Calculations on H interstitial in a TaN(001)/monoclinic HfO₂(001)/TaN(001) stack (1.8 Å from the electrode's outer plane at interface 1, 7.5×10¹³ per cm²) with LAK (remark: one site in one model) yield a Bader electron transfer from the defect to the electrode of -0.19 and a qB(H), the net Bader charge of -0.66 e. Calculations on a Zn atom (bonded to 4 O; 3.88 Å from the defect) at an O vacancy (charge +2; the missing O was bonded to 3 In; nearest metals In at 2.1 Å, In at 2.2 Å, In at 2.2 Å, Zn at 3.0 Å and In at 3.2 Å) in amorphous InGaZnO4 with LAK on r2SCAN geometries (remark: such values missed their lab check; a learned potential made the glass) yield a ⁶⁷Zn quadrupole coupling constant (C_Q) of 21.9 MHz.